When Sn2Si5C2Ge5 (R3m) (uniaxial [0001] strain of +2%, laterally clamped) is calculated with optB88-vdW, the density of states N(E) averaged over approximately EF ± 0.4 eV is 0.109 states/eV per atom.